Crystal  Symmetry  Method  Result
C4H16Cl2N2O10  P21/c, No. 14  r2SCAN+rVV10  m*_DOS (electrons) 0.86 m_0; NC (300 K) 2e+19 per cm³; spacing of the two lowest CBs 0.24 eV; effective mass (holes) 50 m_0; hole density-of-states effective mass 22 m_0; effective density of states in the valence band at 300 K 2.6e+21 per cm³
LaWO4F  C2/m  DFT-r2SCAN  m*_DOS (electrons) 1.5 m_0; NC (300 K) 4.5e+19 per cm³; spacing of the two lowest CBs 0.24 eV; effective mass (holes) 21 m_0; hole density-of-states effective mass 15 m_0; effective density of states in the valence band at 300 K 1.4e+21 per cm³
Rb2CdSnSe4  I-42m, No. 121  r2SCAN+rVV10  m*_DOS (electrons) 0.33 m_0; NC (300 K) 4.7e+18 per cm³; spacing of the two lowest CBs 1.55 eV; effective mass (holes) 1.2 m_0; hole density-of-states effective mass 2.8 m_0; effective density of states in the valence band at 300 K 1.1e+20 per cm³
CsK2AgBr4  Cmcm, No. 63  r2SCAN+rVV10  m*_DOS (electrons) 0.44 m_0; NC (300 K) 7.4e+18 per cm³; spacing of the two lowest CBs 0.33 eV; effective mass (holes) 3.0 m_0; hole density-of-states effective mass 4.8 m_0; effective density of states in the valence band at 300 K 2.6e+20 per cm³
Pm3TmS6  R-3, No. 148  r2SCAN+rVV10  m*_DOS (electrons) 4.8 m_0; NC (300 K) 2.6e+20 per cm³; spacing of the two lowest CBs 0.00 eV; effective mass (holes) 1.5 m_0; hole density-of-states effective mass 2.4 m_0; effective density of states in the valence band at 300 K 9.1e+19 per cm³
MgCdSi2As4  I-4, No. 82  DFT-r2SCAN  m*_DOS (electrons) 0.41 m_0; NC (300 K) 6.5e+18 per cm³; spacing of the two lowest CBs 0.05 eV; effective mass (holes) 0.44 m_0; hole density-of-states effective mass 0.46 m_0; effective density of states in the valence band at 300 K 7.9e+18 per cm³
Ba(OH)2  P21/c  DFT-r2SCAN  m*_DOS (electrons) 0.44 m_0; NC (300 K) 7.4e+18 per cm³; spacing of the two lowest CBs 0.65 eV; effective mass (holes) 5.9 m_0; hole density-of-states effective mass 5.1 m_0; effective density of states in the valence band at 300 K 2.9e+20 per cm³
CsPb2MnCl8  P-1, No. 2  r2SCAN+U+rVV10  m*_DOS (electrons) 11 m_0; NC (300 K) 9.1e+20 per cm³; gap to the next-higher conduction band in the same spin channel 2.40 eV; effective mass (holes) 23 m_0; hole density-of-states effective mass 10 m_0; effective density of states in the valence band at 300 K 8.3e+20 per cm³
C34H22F4  P-1, No. 2  r2SCAN+rVV10  m*_DOS (electrons) 1.9 m_0; NC (300 K) 6.7e+19 per cm³; spacing of the two lowest CBs 0.53 eV; effective mass (holes) 1.6 m_0; hole density-of-states effective mass 2.3 m_0; effective density of states in the valence band at 300 K 8.5e+19 per cm³
K2AuTlO  P21/m, No. 11  r2SCAN+rVV10  m*_DOS (electrons) 1.5 m_0; NC (300 K) 4.5e+19 per cm³; spacing of the two lowest CBs 0.31 eV; effective mass (holes) 0.81 m_0; hole density-of-states effective mass 2.4 m_0; effective density of states in the valence band at 300 K 9.1e+19 per cm³
CeCuS2  P21/c  DFT-r2SCAN  m*_DOS (electrons) 4.2 m_0; NC (300 K) 2.1e+20 per cm³; gap to the next-higher conduction band in the same spin channel 0.00 eV; separation between the spin-up and spin-down conduction band minima 0.24 eV; effective mass (holes) 9.8 m_0; hole density-of-states effective mass 4.9 m_0
low albite (NaAlSi3O8)  -  DFT-r2SCAN  m*_DOS (electrons) 0.49 m_0; NC (300 K) 8.7e+18 per cm³; spacing of the two lowest CBs 2.94 eV; effective mass (holes) 6.5 m_0; hole density-of-states effective mass 8.1 m_0; effective density of states in the valence band at 300 K 5.8e+20 per cm³
Li6WP4  P63mc, No. 186  DFT-r2SCAN  m*_DOS (electrons) 4.2 m_0; NC (300 K) 2.2e+20 per cm³; spacing of the two lowest CBs 0.00 eV; effective mass (holes) 1.3 m_0; hole density-of-states effective mass 1.7 m_0; effective density of states in the valence band at 300 K 5.4e+19 per cm³
C12H12AgNO3S  P21  r2SCAN+rVV10  m*_DOS (electrons) 3.5 m_0; NC (300 K) 1.6e+20 per cm³; spacing of the two lowest CBs 0.33 eV; effective mass (holes) 16 m_0; hole density-of-states effective mass 8.9 m_0; effective density of states in the valence band at 300 K 6.7e+20 per cm³
RbCdGeP2  P-1  r2SCAN+rVV10  m*_DOS (electrons) 0.83 m_0; NC (300 K) 1.9e+19 per cm³; spacing of the two lowest CBs 0.52 eV; effective mass (holes) 1.0 m_0; hole density-of-states effective mass 1.8 m_0; effective density of states in the valence band at 300 K 6.2e+19 per cm³
BaGdSi4N7  P63mc, No. 186  DFT-r2SCAN  m*_DOS (electrons) 0.34 m_0; NC (300 K) 5.1e+18 per cm³; gap to the next-higher conduction band in the same spin channel 0.23 eV; separation between the spin-up and spin-down conduction band minima 0.05 eV; effective mass (holes) 1.9 m_0; hole density-of-states effective mass 3.2 m_0
NiPtF6  R-3, No. 148  r2SCAN+U  m*_DOS (electrons) 10 m_0; NC (300 K) 8.4e+20 per cm³; gap to the next-higher conduction band in the same spin channel 0.03 eV; separation between the spin-up and spin-down conduction band minima 0.01 eV; effective mass (holes) 4.2 m_0; hole density-of-states effective mass 6.4 m_0
K3Sc2NpS6  C2/m, No. 12  DFT-r2SCAN  m*_DOS (electrons) 1.4 m_0; NC (300 K) 4.2e+19 per cm³; gap to the next-higher conduction band in the same spin channel 0.04 eV; effective mass (holes) 15 m_0; hole density-of-states effective mass 10 m_0; effective density of states in the valence band at 300 K 8e+20 per cm³
Ca2MnZrO6  P21/c, No. 14  r2SCAN+U  m*_DOS (electrons) 1.5 m_0; NC (300 K) 4.7e+19 per cm³; gap to the next-higher conduction band in the same spin channel 0.12 eV; effective mass (holes) 8.5 m_0; hole density-of-states effective mass 18 m_0; effective density of states in the valence band at 300 K 1.9e+21 per cm³
CdI  P-3m1, No. 164  r2SCAN+rVV10  m*_DOS (electrons) 0.23 m_0; NC (300 K) 2.7e+18 per cm³; spacing of the two lowest CBs 1.87 eV; effective mass (holes) 0.71 m_0; hole density-of-states effective mass 2.4 m_0; effective density of states in the valence band at 300 K 9.5e+19 per cm³
ZnFeO(BO3)  Pmc21, No. 26  r2SCAN+U  m*_DOS (electrons) 16 m_0; NC (300 K) 1.6e+21 per cm³; gap to the next-higher conduction band in the same spin channel 0.00 eV; effective mass (holes) 8.2 m_0; hole density-of-states effective mass 10 m_0; effective density of states in the valence band at 300 K 8.4e+20 per cm³
Lu2TiO5  Cmcm, No. 63  DFT-r2SCAN  m*_DOS (electrons) 11 m_0; NC (300 K) 9.1e+20 per cm³; spacing of the two lowest CBs 0.00 eV; effective mass (holes) 1.8 m_0; hole density-of-states effective mass 2.7 m_0; effective density of states in the valence band at 300 K 1.1e+20 per cm³
Ca5ZnO6  C2/m  DFT-r2SCAN  m*_DOS (electrons) 0.43 m_0; NC (300 K) 7.1e+18 per cm³; spacing of the two lowest CBs 1.99 eV; effective mass (holes) 4.4 m_0; hole density-of-states effective mass 11 m_0; effective density of states in the valence band at 300 K 8.9e+20 per cm³
K2MnVF6  Fm-3m, No. 225  r2SCAN+U  m*_DOS (electrons) 0.34 m_0; NC (300 K) 5e+18 per cm³; gap to the next-higher conduction band in the same spin channel 2.47 eV; separation between the spin-up and spin-down conduction band minima 0.14 eV; effective mass (holes) 20 m_0; hole density-of-states effective mass 27 m_0